Simulation summary

CrGaO$_6$Te (No. 102)
functional: r²SCAN+U
bulk modulus B: 218 GPa

As$_3$Ca$_2$Cu$_4$Sb (No. 115)
functional: DFT-r2SCAN
bulk modulus B: 83 GPa

B$_2$S$_3$ (boron trisulfide) (No. 9)
functional: DFT-r2SCAN
bulk modulus B: 86 GPa

Pd3Pt3Cu2 (Pmmm)
functional: DFT-r2SCAN
bulk modulus B: 211 GPa

AsHgP (No. 160)
functional: r²SCAN+rVV10
bulk modulus B: 30 GPa

Br$_2$FIMn$_2$ (No. 156)
functional: r²SCAN+U+rVV10
bulk modulus B: 31 GPa

BN$_4$Zr$_5$ (No. 87)
functional: DFT-r2SCAN
bulk modulus B: 239 GPa

Au$_2$InSr$_5$ (No. 140)
functional: DFT-r2SCAN
bulk modulus B: 29 GPa

CaF$_6$Te (No. 225)
functional: DFT-r2SCAN
bulk modulus B: 57 GPa

PbSe$_3$ (No. 62)
functional: r²SCAN+rVV10
bulk modulus B: 27 GPa

Ag$_3$In$_2$MgY$_3$ (No. 38)
functional: DFT-r2SCAN
bulk modulus B: 72 GPa

TiVC2 (R-3m)
functional: DFT-r2SCAN
bulk modulus B: 293 GPa

MoNi7 (P-6m2)
functional: DFT-r2SCAN
bulk modulus B: 236 GPa

FePt2Zn (P4/mmm)
functional: DFT-r2SCAN
bulk modulus B: 207 GPa

CoO$_6$PtY$_2$ (No. 14)
functional: r²SCAN+U
bulk modulus B: 186 GPa

monoclinic TlPrP$_2$S$_7$ (P2$_1$/c)
functional: r²SCAN+rVV10
bulk modulus B: 29 GPa